According to r2SCAN+D3(BJ), LaIrH6 (R-3m, #166) has a formation energy of -0.6 eV per atom.
According to PET-OMat-S (machine-learned potential), Ca2La2Ru (P4/mmm) has a formation energy of -0.1 eV per atom.